formula  case  method  remark  quadrupole coupling C_Q of ⁶⁷Zn [MHz]
amorphous Ga-Zn-O with Ga:Zn = 2:1  Zn atom (bonded to 3 O; to 4 O without the defect; 2.25 Å from the defect) at an O vacancy (charge 0; the missing O was bonded to 2 Ga and 1 Zn; nearest metals Ga at 1.5 Å, Ga at 1.7 Å, Zn at 2.2 Å, Ga at 3.2 Å and Ga at 3.3 Å)  HSE06 on r2SCAN geometries  such values missed their lab check; a learned potential made the glass  45.7